DFT results

- gas-phase reaction SePhCl → SeCl + Ph: PBE0-D3(BJ) d_reactant(Se-C), leaving ligand 1.902 Å, total Mayer-Wiberg bond order to the leaving ligand 1.01, relaxed bond stiffness (inverse compliance) of the bond being cleaved 292 N/m, net Bader charge on the leaving group in the reactant -0.06 e, electronic dissociation energy to unrelaxed fragments 329 kJ/mol
- amorphous Ga2O3, Ga atom (neighbours O at 1.81, 1.90, 1.92 and 2.03 Å; nearest metal Ga at 2.84 Å; 2.18 Å from the defect) at an O vacancy holding one H (charge 0; as H on metal; the missing O was bonded to 2 Ga; nearest metals Ga at 1.2 Å, Ga at 2.2 Å, Ga at 3.2 Å, Ga at 3.5 Å and Ga at 3.5 Å): r2SCAN (remark: a learned potential made the glass; this form is never the stable one in HSE06) site-projected s spin magnetisation (PAW sphere) 0.011 electrons, p-projected spin density integrated over the atomic PAW sphere 0.016 electrons, local d spin magnetization in the PAW sphere 0.008 electrons
- non-crystalline Al2O3 with 7.2 surface OH groups per square nanometer, (cyclopentadienyl)trimethoxohafnium adsorbed, 1.11 nm² surface unit cell, gas-phase pressure of 10 Pa: transition-state theory on rev-vdW-DF2//r²SCAN+rVV10 (remark: not checked against measurements; one patch of a glass that a learned potential made; the slab has a lower form) log10 of the fractional coverage of physisorbed or chemisorbed intact molecules in equilibrium with the gas at 250 °C, not counting reactions -4.1
- C2H6 adsorbed on Co/Si-terminated CoSi2(110): rev-vdW-DF2 longest C–H bond in the adsorbed species 1.12 Å, C–C bond length in the adsorbate 1.52 Å
- near-interface regular Al–O bond, a-Al2O3 on a-SiO2, 0.6 Å into the amorphous Al2O3 from interface 1, total charge 0, reaction: Al-O + H2O → Al-OH + H-O: HSE06 (remark: one path at one site in one model; the bonds that change differ from those named; an end point may not be fully relaxed; the path dips below its end; not checked against measurements) final-state energy on the reaction path, measured from the unreacted neutral site and isolated H2O -0.09 eV
- La,Si-codoped polar orthorhombic (Pca2_1) HfO2 with La on 6.25% and Si on 3.12% of the cation sites and compensating vacancies on 1.56% of the O sites, fully relaxed Hf29La2SiO63 supercell, one special quasi-random structure: r²SCAN+rVV10 (remark: a more distorted form of the stress-free polar phase is lower) mass density 9.932 g/cm³, effective polar vibrational mode frequency 293 cm-1
- β-ZrF4(-111), reaction Zr(py)2* + 4 F* → Zr vacancy + ZrF4(py)2(g) (py = pyridine) at a top Zr atom (originally bonded to 6 F), 1.80 nm² cell: ωB97M-V//r²SCAN+rVV10 (remark: not checked against measurements; a state may be metastable) ΔE_des of the etch product 3.00 eV
- the product complex of the gas-phase ligand exchange Ru(C2H5)Cp(CO)2 + AlCl3 → RuCpCl(CO)2 + Al(C2H5)Cl2, singlet: r²SCAN-D4//ωB97X-D3(BJ) (remark: not checked against measurements) H − H(separated reactants) at 298 K -56.2 kJ/mol